When Mn in solid solution in OsAl (Pm-3m) (rich limits from the elemental reference phases or the onset of spontaneous vacancy formation, neglecting secondary compound phases) is calculated with r2SCAN (remark: this method missed its lab check; this route is in doubt), the equilibrium activation energy Q for diffusion via Os vacancies in the Os-rich limit, measured from its lowest-energy site is 4.52 eV and the equilibrium activation energy Q for diffusion via Os vacancies in the Al-rich limit, measured from its lowest-energy site is 3.41 eV.